With DFT (r2SCAN), we obtain for tetragonal Au3Pd in #139 a D(E) averaged from about 0.4 eV below to about 0.4 eV above EF of 0.297 states/eV per atom. With DFT (PBE), we obtain for germanium-site antimony (site 2 of 3) in rhombohedral Ge7Si in #146 (Sb doping level: 7.14%) a D(E) averaged from about 0.4 eV below to about 0.4 eV above EF of 0.297 states/eV per atom. Calculations on 1T-titanium disulfide (with +3% equibiaxial strain applied parallel to (0001)) with DFT-LDA yield a D(E) averaged from about 0.4 eV below to about 0.4 eV above EF of 0.238 states/eV per atom. Calculations on orthorhombic Pb4Ag in #68 with DFT (PBE) yield a D(E) averaged from about 0.4 eV below to about 0.4 eV above EF of 0.476 states/eV per atom. Calculations on a neutral germanium antisite on the tin site in trigonal SnGe6Si in #156 (supercell size: 32 atoms) with TPSS yield a D(E) averaged from about 0.4 eV below to about 0.4 eV above EF of 0.067 states/eV per atom. With DFT-LDA, we obtain for the neutral aluminum vacancy in rhombohedral AlGaNAs in #160 (supercell size: 28 atoms) a D(E) averaged from about 0.4 eV below to about 0.4 eV above EF of 0.149 states/eV per atom. With optB88-vdW, we obtain for a neutral gallium interstitial in α-gallium (supercell size: 32 atoms) a D(E) averaged from about 0.4 eV below to about 0.4 eV above EF of 0.304 states/eV per atom. With DFT (PBE), we obtain for half-Heusler SnInLi a D(E) averaged from about 0.4 eV below to about 0.4 eV above EF of 0.125 states/eV per atom. Calculations on copper-site aluminum in tetragonal CuSn3O4 in #99 (1 out of 4) with DFT-LDA yield a D(E) averaged from about 0.4 eV below to about 0.4 eV above EF of 0.156 states/eV per atom. Calculations on iridium-site platinum in A15 IrTi3 in #223 (1 out of 8) with DFT (PBE) yield a D(E) averaged from about 0.4 eV below to about 0.4 eV above EF of 1.314 states/eV per atom. Calculations on HfTa4NbC6 in P2/m with DFT (PBEsol) yield a D(E) averaged from about 0.4 eV below to about 0.4 eV above EF of 0.302 states/eV per atom. Calculations on orthorhombic TiZrSi4 in #22 with DFT-LDA yield a D(E) averaged from about 0.4 eV below to about 0.4 eV above EF of 0.363 states/eV per atom. With DFT (PBEsol), we obtain for lead-site aluminum in tetragonal PbSn3In4 in #121 (1 out of 4) a D(E) averaged from about 0.4 eV below to about 0.4 eV above EF of 0.555 states/eV per atom. Calculations on sulfur-site chlorine in hexagonal MoTiS2Se2 in #187 (1 out of 8) with PBE+D3(BJ) yield a D(E) averaged from about 0.4 eV below to about 0.4 eV above EF of 0.437 states/eV per atom. Calculations on Ta2VN3 in P-6 with rSCAN (remark: doubtful) yield a D(E) averaged from about 0.4 eV below to about 0.4 eV above EF of 0.281 states/eV per atom. With DFT (PBE), we obtain for orthorhombic distrontium cuprate in #71 a D(E) averaged from about 0.4 eV below to about 0.4 eV above EF of 0.123 states/eV per atom.